First-principles data

Q: What does r²SCAN+D3(BJ) give for a two-dimensional structure of Ga$_{2}$TeSe (P6$_{3}$mc, no. 186) (1 layer)?
A: The m$_{e}$* is 0.17 mₑ.

Q: What does r2SCAN meta-GGA give for Ag$_{2}$Cu$_{2}$Ac$_{4}$O$_{4}$SeS$_{3}$ (Fmm2, no. 42)?
A: The m$_{e}$* is 0.33 mₑ.

Task: estimate the BLYP result for PbCd3SSe3 (Pmm2).
Answer: m$_{e}$* 0.61 mₑ

Task: estimate the DFT (PBEsol) result for LuLaO$_{3}$ (P6$_{3}$/mmc, no. 194).
Answer: m$_{e}$* 0.43 mₑ

Task: estimate the DFT (PBEsol) result for CaSrGe (F$\bar{4}$3m, no. 216).
Answer: m$_{e}$* 0.45 mₑ

Q: What does rev-vdW-DF2 give for Pb$_{3}$Sr$_{5}$O$_{8}$ (Imm2, no. 44)?
A: The m$_{e}$* is 0.69 mₑ.

Q: What does r²SCAN+rVV10 give for CoCl$_{3}$ (C2/m, no. 12)?
A: The m$_{e}$* is 2.05 mₑ.

Q: What does BEEF-vdW give for Lu$_{4}$Sr$_{3}$O$_{9}$ (R32, no. 155)?
A: The m$_{e}$* is 0.44 mₑ.

Q: What does rev-vdW-DF2 give for SnZnSCl$_{2}$ (Cmcm, no. 63)?
A: The m$_{e}$* is 0.84 mₑ.

Task: estimate the DFT (PBEsol) result for Sn$_{2}$NiFeV$_{2}$ (I$\bar{4}$2d, no. 122).
Answer: m$_{e}$* 1.34 mₑ

Q: What does DFT (PBEsol) give for ZrK$_{2}$Cl$_{4}$Br$_{2}$ (I4/m, no. 87) (remark: doubtful)?
A: The m$_{e}$* is 1.96 mₑ.

Q: What does r2SCAN meta-GGA give for Rb$_{4}$SSe (R$\bar{3}$m, no. 166)?
A: The m$_{e}$* is 0.34 mₑ.

Task: estimate the optB88-vdW result for LuClBr$_{2}$ (C2/m, no. 12) (remark: doubtful).
Answer: m$_{e}$* 0.96 mₑ

Task: estimate the r²SCAN+rVV10 result for Sn$_{2}$Pb$_{2}$Te$_{3}$Se (Cm, no. 8).
Answer: m$_{e}$* 0.21 mₑ

Q: What does r2SCAN meta-GGA give for W$_{4}$Lu$_{3}$YN$_{12}$ (C2, no. 5)?
A: The m$_{e}$* is 1.39 mₑ.

Task: estimate the DFT (PBEsol) result for Cd$_{4}$Mg$_{2}$SSe$_{5}$ (P1, no. 1).
Answer: m$_{e}$* 0.13 mₑ